Simulation summary

| compound | system | functional | lattice constant a [Å] | mean distance from the doped site to its 4 nearest neighbours [Å] | change in volume per atom [%] |
|---|---|---|---|---|---|
| cubic ZnTe | Cd replacing Zn, 1 in 16 | PBE | 6.206 | 2.826 | 1.318 |